First-principles data

r²SCAN-L predicts that InTe in Fm-3m (+1.2% uniaxial strain along [111]) has a D(E) averaged from about 0.2 eV below to about 0.2 eV above EF of 0.529 states/eV per atom, an average band velocity magnitude at EF of 8.523 10⁵ m/s, a total energy per atom referenced to zero strain of 0.248 meV/atom and a uniaxial stress (tension positive) of 0.486 GPa.

BEEF-vdW gives BaCuO2 in #65 an atomic volume of 16 Å3/atom.

MGGAC gives Lu2Te3 in R-3m an onset energy of strong light absorption (abs. coeff. 10/μm) of 2.552 eV, an optical reflectivity at a wavelength of 589 nm of 26.57 %, an optical constant n at 589 nm of 3.128, a k (589 nm) of 0.014, an optical constant n at 193 nm of 1.779 and a k (193 nm) of 1.407.

r2SCAN meta-GGA predicts that C2H8CdN2O4Te2 in #14 (P = 8 GPa) has a direction-averaged hole mass mh (harmonic mean) of 1.367 m_e.

DFT (PBEsol) predicts that CaCu5-type LaNi5 has a lattice parameter a of 4.914 Å, a cell parameter along the c axis of 3.918 Å, a mass density of 8.761 g/cc, a nearest-neighbor distance averaged over all atoms of 2.489 Å, a distance from nickel to the closest atom in its first coordination shell of 2.419 Å and a first-shell Ni bond distance (max.) of 2.457 Å. As measured, it has a = 5.017, c = 3.982 Å and a density of 8.3 g/cm³ (CaCu5 type, X-ray density from lattice constants).

HSE06 hybrid DFT gives ordered Mg0.2Hg0.4Zn0.4Te in #21 a mass density of 6.121 g/cc, a nearest-neighbor distance averaged over all atoms of 2.732 Å, a lattice parameter a of 6.375 Å, a lattice constant b of 31.87 Å and a cell parameter along the c axis of 6.379 Å.

DFT (PBEsol) predicts that TiIrCuAl5 in P3m1 (+3% biaxial strain in the (0001) plane) has an atomic volume of 16 Å3/atom.

OFR2 predicts that NaUO4 in #166 (under biaxial strain of +3.6% in the (0001) plane) has a D(E) averaged from about 0.2 eV below to about 0.2 eV above EF of 0.474 states/eV per atom, a total energy per atom referenced to zero strain of 29.10 meV/atom and an average in-plane normal stress (+ tensile, − compressive) of 9.265 GPa.